Computed values

compound  symmetry  system  method  remark  result
YSc4  I4/mmm  (110) surface, 4.7 Å film  rMS-RPBEl  -  mean density of states in a window of roughly ±0.2 eV centred on E_F 3.000 states/eV per atom
N3 Nb1 Ti1 Zr1 (010) surface  C2/c, No. 15  14.0 Å thin film  HSE06 hybrid DFT  -  mean density of states in a window of roughly ±0.2 eV centred on E_F 0.306 states/eV per atom
Al4 Ni3 Ru1 (110) surface  P4/mmm, No. 123  8.3 Å thin film  r2SCAN meta-GGA  -  mean density of states in a window of roughly ±0.2 eV centred on E_F 0.457 states/eV per atom
In6GaBi2  C2/m  (100) surface, 9.2 Å film  r2SCAN+D4+SOC  -  mean density of states in a window of roughly ±0.2 eV centred on E_F 0.481 states/eV per atom
YCuAs2  I4/mmm  (100) surface, 9.6 Å film  r2SCAN meta-GGA  -  mean density of states in a window of roughly ±0.2 eV centred on E_F 0.284 states/eV per atom
In1 Rh2 Zr2 (100) surface  P4/mbm, No. 127  3.7 Å thin film  r2SCAN+D3(BJ)-ATM+SOC  -  mean density of states in a window of roughly ±0.2 eV centred on E_F 0.899 states/eV per atom
Al1 Ni2 Pt6 (001) surface  C2/m, No. 12  7.7 Å thin film  r2SCAN+rVV10  -  mean density of states in a window of roughly ±0.2 eV centred on E_F 0.857 states/eV per atom; electron spin polarization in an energy window around E_F -20.79 %; largest atomic spin magnetic moment 0.990 Bohr magnetons
In3 Ir2  -  (0001)-oriented slab, roughly 11 Å in thickness, outermost In sites occupied by Cd  v2-sregTM  -  mean density of states in a window of roughly ±0.2 eV centred on E_F 0.455 states/eV per atom
Ga1 Ir1 Sc1 (10-10) surface  P-62m, No. 189  6.1 Å thin film  r2SCAN+SOC  -  mean density of states in a window of roughly ±0.2 eV centred on E_F 0.584 states/eV per atom
Ba1 Zn2 (110) surface  Imma, No. 74  10.5 Å thin film  r2SCAN meta-GGA  -  mean density of states in a window of roughly ±0.2 eV centred on E_F 0.605 states/eV per atom
C2 N2 Ta1 Zr3 (11-20) surface  R-3m, No. 166  6.4 Å thin film  DFT (PBEsol)  doubtful  mean density of states in a window of roughly ±0.2 eV centred on E_F 0.408 states/eV per atom
Sc3 Se1 (110) surface  I-4, No. 82  7.8 Å thin film  HISS  -  mean density of states in a window of roughly ±0.2 eV centred on E_F 0.564 states/eV per atom
Ge4 Sc1 Ti1 (010) surface  Amm2, No. 38  7.5 Å thin film  HSE06 hybrid DFT  -  mean density of states in a window of roughly ±0.2 eV centred on E_F 0.429 states/eV per atom
NdTe  -  (001) film, about 10 Å thick  PBEsol+SOC  doubtful  mean density of states in a window of roughly ±0.2 eV centred on E_F 3.353 states/eV per atom
Ag1 As2 Li1 Ra1 (100) surface  I-4m2, No. 119  6.9 Å thin film  HSE06 hybrid DFT  -  mean density of states in a window of roughly ±0.2 eV centred on E_F 0.171 states/eV per atom
Co3 Ta1 (0001) surface  P63/mmc, No. 194  8.2 Å thin film  DFT (PBEsol)  -  mean density of states in a window of roughly ±0.2 eV centred on E_F 0.893 states/eV per atom; electron spin polarization in an energy window around E_F -71.15 %; largest atomic spin magnetic moment 1.070 Bohr magnetons